Simulation summary

bare tetragonal W2N(001), of the β-Mo2N type, recoil ejection of N from the surface, 8.519 eV N recoil perpendicular to and away from the surface, outermost site, 5 N–W surface bonds, cell area 1.46 nm², 0 K, one run; r2SCAN molecular dynamics; magnetic moment from the spin density inside the N's atomic spheres at a simulation time of 5.07 fs 0.00 Bohr magnetons; magnetic moment from the spin density inside the N's atomic spheres at a simulation time of 10.66 fs 0.00 Bohr magnetons; magnetic moment from the spin density inside the N's atomic spheres at a simulation time of 16.23 fs 0.00 Bohr magnetons; magnetic moment from the spin density inside the N's atomic spheres at a simulation time of 25.42 fs 1.30 Bohr magnetons; magnetic moment from the spin density inside the N's atomic spheres at a simulation time of 39.46 fs 1.68 Bohr magnetons; magnetic moment from the spin density inside the N's atomic spheres at a simulation time of 59.11 fs 1.83 Bohr magnetons